{"formula": "monoclinic NbTaLa₂O₈", "sg": "C2, no. 5", "case": "-0.8% isotropic strain within the (100) plane", "xc": "HSE06", "remark": "doubtful", "reciprocal of the direction-averaged inverse hole effective mass [m_e]": 1.895}
{"formula": "γ-silicon nitride", "sg": "Fd3̄m, no. 227", "case": "+0.8% strain applied along the [110] axis", "xc": "PBEsol", "reciprocal of the direction-averaged inverse hole effective mass [m_e]": 0.758, "total energy per atom referenced to zero strain [meV/atom]": 0.967, "applied uniaxial stress (σ > 0 for tension) [GPa]": 4.885}
{"formula": "orthorhombic Mg₂PbCdO₄", "sg": "Pmm2, no. 25", "xc": "r2SCAN+rVV10", "reciprocal of the direction-averaged inverse hole effective mass [m_e]": 1.954, "median optical transition energy [eV]": 6.041}
{"formula": "SrMgSn2O6", "sg": "R3", "case": "on the lattice of MgCdSn2O6", "xc": "HSE06", "remark": "doubtful", "reciprocal of the direction-averaged inverse hole effective mass [m_e]": 2.816}
{"formula": "BiCrCl6", "sg": "C2", "case": "on the lattice of BiCrBr6", "xc": "r2SCAN+rVV10", "reciprocal of the direction-averaged inverse hole effective mass [m_e]": 4.006, "largest on-site spin moment [μB]": 2.830}
{"formula": "In2Si2O7", "sg": "C2/m", "case": "+0.8% uniaxial strain along [001]", "xc": "PBEsol", "remark": "doubtful", "reciprocal of the direction-averaged inverse hole effective mass [m_e]": 2.002}
{"formula": "tetragonal Al₂BiLaO₆", "sg": "P4/mmm, no. 123", "xc": "r2SCAN", "remark": "doubtful", "reciprocal of the direction-averaged inverse hole effective mass [m_e]": 1.232}
{"formula": "monoclinic B₂SbAs", "sg": "Cm, no. 8", "case": "uniaxial [100] strain of +3%, laterally clamped", "xc": "PBEsol", "reciprocal of the direction-averaged inverse hole effective mass [m_e]": 0.288, "applied uniaxial stress (σ > 0 for tension) [GPa]": 7.441}
{"formula": "monoclinic AlCdAgTe₃", "sg": "Cm, no. 8", "case": "-0.8% isotropic strain within the (001) plane", "xc": "r2SCAN", "remark": "doubtful", "reciprocal of the direction-averaged inverse hole effective mass [m_e]": 0.614}
{"formula": "monoclinic GaAlAg₄B₂S₈", "sg": "C2, no. 5", "xc": "SCAN+rVV10", "reciprocal of the direction-averaged inverse hole effective mass [m_e]": 0.907}
{"formula": "rhombohedral Ga₃Al₂P₄As", "sg": "R3m, no. 160", "xc": "r2SCAN", "reciprocal of the direction-averaged inverse hole effective mass [m_e]": 0.293}
{"formula": "Mo2VReS8", "sg": "Imm2", "case": "-2.4% biaxial strain in the (010) plane", "xc": "optB88-vdW", "reciprocal of the direction-averaged inverse hole effective mass [m_e]": 1.058}
{"formula": "rhombohedral AlInSc₃N₅", "sg": "R3m, no. 160", "case": "pressurized to 4 GPa", "xc": "r2SCAN", "reciprocal of the direction-averaged inverse hole effective mass [m_e]": 0.652}
{"formula": "chalcopyrite MgSiP2", "sg": "I-42d", "xc": "MS-B86bl", "reciprocal of the direction-averaged inverse hole effective mass [m_e]": 0.392}
{"formula": "rhombohedral SnSrS₂", "sg": "R3̄m, no. 166", "xc": "mBEEF", "reciprocal of the direction-averaged inverse hole effective mass [m_e]": 0.405, "energy relative to the Amm2 phase [meV/atom]": 29.78}
{"formula": "HgGaBr4", "sg": "P-1", "xc": "r2SCAN+rVV10", "reciprocal of the direction-averaged inverse hole effective mass [m_e]": 1.167}
{"formula": "rhombohedral ordered Sn₀.₂Si₀.₈C", "sg": "R3m, no. 160", "xc": "mBJ", "reciprocal of the direction-averaged inverse hole effective mass [m_e]": 0.617}
{"formula": "monoclinic C₄H₈N₂O₄", "sg": "C2/m, no. 12", "case": "[100], [010] shear strain component = +2.4%", "xc": "GLLB-SC", "remark": "doubtful", "reciprocal of the direction-averaged inverse hole effective mass [m_e]": 7.533}
{"formula": "monoclinic mercury(II) molybdate", "sg": "P2/c, no. 13", "xc": "MS-PBEl", "reciprocal of the direction-averaged inverse hole effective mass [m_e]": 1.054}
{"formula": "trigonal ordered Hg₀.₂₅Zn₀.₇₅S", "sg": "P3m1, no. 156", "case": "+1% isotropic strain within the (0001) plane", "xc": "TASK", "reciprocal of the direction-averaged inverse hole effective mass [m_e]": 0.605}
{"formula": "orthorhombic GaInSSe", "sg": "Pmn2₁, no. 31", "xc": "r2SCAN", "reciprocal of the direction-averaged inverse hole effective mass [m_e]": 0.687}
{"formula": "Ba2SrI6", "sg": "P-62m", "xc": "PBEsol", "reciprocal of the direction-averaged inverse hole effective mass [m_e]": 0.790, "Voigt–Reuss–Hill shear modulus [GPa]": 11.86, "E_VRH [GPa]": 31.01, "single-crystal elastic constant C11 [GPa]": 42.98, "single-crystal elastic constant C12 [GPa]": 22.72}
{"formula": "tetragonal TaZrScO₆", "sg": "P4₂nm, no. 102", "case": "[001], [110] shear strain component = +2.25%", "xc": "mBEEF", "reciprocal of the direction-averaged inverse hole effective mass [m_e]": 2.150}
{"formula": "trigonal Ga₂Al₂Sb₃As", "sg": "P3m1, no. 156", "xc": "TASK", "reciprocal of the direction-averaged inverse hole effective mass [m_e]": 0.180, "median optical transition energy [eV]": 4.608}
{"formula": "monoclinic LiNaH₂S₂", "sg": "Pm, no. 6", "xc": "PBEsol", "remark": "doubtful", "reciprocal of the direction-averaged inverse hole effective mass [m_e]": 0.964}
{"formula": "Rb2Sb2SSe3", "sg": "P1", "xc": "r2SCAN", "reciprocal of the direction-averaged inverse hole effective mass [m_e]": 1.950, "Voigt–Reuss–Hill shear modulus [GPa]": 5.92, "E_VRH [GPa]": 15.63, "Poisson's ratio from the Hill-averaged bulk and shear moduli": 0.320, "polycrystalline P-wave velocity [km/s]": 2.385}
{"formula": "monoclinic gallium(III) selenide", "xc": "r2SCAN", "reciprocal of the direction-averaged inverse hole effective mass [m_e]": 0.405}
{"formula": "W2Mo2SSe7", "sg": "P3m1", "xc": "PBEsol", "reciprocal of the direction-averaged inverse hole effective mass [m_e]": 1.137}
{"formula": "tetragonal calcium titanate", "sg": "I4/m, no. 87", "case": "same cell size and shape as PbTiO₃", "xc": "r2SCAN", "reciprocal of the direction-averaged inverse hole effective mass [m_e]": 2.160}
{"formula": "trigonal NiRbO₆I", "sg": "P312, no. 149", "case": "pressurized to 1.5 GPa", "xc": "revTPSS", "remark": "doubtful", "reciprocal of the direction-averaged inverse hole effective mass [m_e]": 4.058}
{"formula": "BaFe2As4O14", "sg": "C2/c", "xc": "r2SCAN", "remark": "not the ground state; doubtful", "reciprocal of the direction-averaged inverse hole effective mass [m_e]": 3.423}
{"formula": "trigonal Ga₃In₅Se₇S", "sg": "P3m1, no. 156", "xc": "optB88-vdW", "reciprocal of the direction-averaged inverse hole effective mass [m_e]": 0.298}